Q: What does HSE06@PBE give for AsAuK5P (P63mc)?
A: The computed VBM–CBM gap is 1.27 eV.

Q: What does HSE06@PBE give for ordered Ga0.5Al0.5As0.5Sb0.5 (P3m1) (uniaxial strain ε = -0.8% along [0001])?
A: The computed VBM–CBM gap is 0.74 eV.